Simulation summary

Within GGA-PBEsol, B2 MgAu is found to have a lattice constant a of 3.259 Å, a density of 10.62 g/cm³ and a mean distance to the nearest neighbour of 2.822 Å. Experiment gives MgAu (Pm-3m) a = 3.266 Å (CsCl type (B2)).
monoclinic CdSb4 (P21/c) was studied in GGA-PBE, where its density of states within about 0.2 eV of the Fermi level equals 0.087 states/eV per atom.
Within GGA-PBE, SmSbTe (P4/nmm) is found to have a volume of 30.3 Å³ per atom.
Within GGA-PBEsol, monoclinic SrCaMg4Bi4 (P2/m) is found to have a density of 5.787 g/cm³, a mean distance to the nearest neighbour of 2.998 Å, a lattice constant a of 7.745 Å, a lattice constant b of 4.768 Å, a lattice constant c of 8.242 Å and a β of the conventional cell of 90.08 °.
Within EAM (force field), AuAg4 (R-3m) is found to have a lowest optical phonon at the zone centre (negative if imaginary) of 35.97 cm⁻¹.
rhombohedral ScInO3 (R32) was studied in RPBE, where its bulk modulus equals 147 GPa.
rhombohedral Mg2AsCl (R3m) (ε_biax = +1.5% in the (0001) plane) was studied in GGA-PBEsol, where its strain normal to the (0001) plane equals -2.305 %.
orthorhombic Fe3Ni5 (Pmm2) (ε_biax = -0.5% in the (001) plane) was studied in GGA-PBE, where its net moment equals 1.36 μB per atom.